[HSE06] InAlP2 (P-4m2), Ga on In's site: distance from the Ga atom to its nearest neighbour, P (charge 0) = 2.40 Å, displacement of the Ga atom from the lattice site (charge 0) = 0.00 Å